Computed values

When Ta2Nb5 [R-3m, #166] is calculated with r²SCAN, the enthalpy of formation is 0.00 eV atom⁻¹. We ran r²SCAN on CaYPdZn [Amm2, #38] and found that its enthalpy of formation is -0.56 eV atom⁻¹. We ran r²SCAN on CaScZn2 [P4/mmm] and found that its enthalpy of formation is -0.32 eV atom⁻¹. We ran r²SCAN on Y5S6 [C2/m, #12] and found that its enthalpy of formation is -2.37 eV atom⁻¹. We ran r²SCAN on CaPd6Bi [P4/mmm, #123] and found that its enthalpy of formation is -0.40 eV atom⁻¹. We ran r²SCAN on WCrNiIr [Pmmm] and found that its enthalpy of formation is -0.08 eV atom⁻¹. When Ca2RhPdSn4 [Amm2, #38] is calculated with r²SCAN, the enthalpy of formation is -0.69 eV atom⁻¹. When SrAg4Br8 [R-3m, #166] is calculated with r2SCAN+rVV10, the enthalpy of formation is -0.77 eV atom⁻¹. We ran r²SCAN on Ti5Ni6Zn [Immm] and found that its enthalpy of formation is -0.36 eV atom⁻¹. We ran r²SCAN on Mg4IrZn2 [R-3m] and found that its enthalpy of formation is -0.22 eV atom⁻¹. We ran r²SCAN on Ti3GaN [Pm-3m] and found that its enthalpy of formation is -1.06 eV atom⁻¹. When Cs2Pd(SeO3)2 [C2/m, #12] is calculated with r²SCAN, the enthalpy of formation is -1.17 eV atom⁻¹. When TmOs2Si2 [I4/mmm, #139] is calculated with r²SCAN, the enthalpy of formation is -0.78 eV atom⁻¹. When RbCaIrH6 [F-43m, #216] is calculated with r²SCAN, the enthalpy of formation is -0.54 eV atom⁻¹. We ran r²SCAN on ordered Cs0.5K0.5H2 [P1, #1] and found that its enthalpy of formation is -0.14 eV atom⁻¹. We ran r²SCAN on ScPtIn2 [Cmcm, #63] and found that its enthalpy of formation is -0.76 eV atom⁻¹.